According to LDA, Cl_O in spinel Mg2VO4 (doped with 12.5% chlorine) has a density of states N(E) averaged over approximately E_F ± 0.4 eV of 0.396 states/eV per atom, a DOS spin polarization near E_F of 99.30 %, a total spin moment m_s of the cell of 3 μ_B and a highest spin magnetic moment among all atomic sites of 1.569 μ_B.

At the HSE06 level, Cl_Se (site 2 of 4) in KAsSe2 (Cc) (1 in every 16 substituted) (remark: doubtful: it includes the strain energy of another functional's geometry) shows a substitution energy of 0.06 eV.

At the LDA level, Re_Si in orthorhombic beryllium silicon nitride (Pna2_1) (1 in every 8 substituted) shows a total spin moment m_s of the cell of 1 μ_B and a highest spin magnetic moment among all atomic sites of 0.694 μ_B.

According to r2SCAN+rVV10, Pt4NiAl4Co (Amm2) has a volume per atom of 13.6 Å³/atom.

At the PBEsol level, neutral Sc_Br in Fr2ScTlBr6 (Fm-3m) (supercell of 30 atoms) shows a total spin moment m_s of the cell of 4 μ_B and a highest spin magnetic moment among all atomic sites of 1.020 μ_B.

According to PBEsol, Sn_V in B2 VRu (Pm-3m) (1 in every 16 substituted) has a substitution energy of 0.20 eV.

According to HSE06, BaSrGe2N4 (I-4) has a computed electronic band gap of 3.95 eV.

According to PBEsol, a (010) slab of BaMgF4 (barium magnesium fluoride) (with a thickness of about 7 Å) has a computed min. direct gap of 6.686 eV.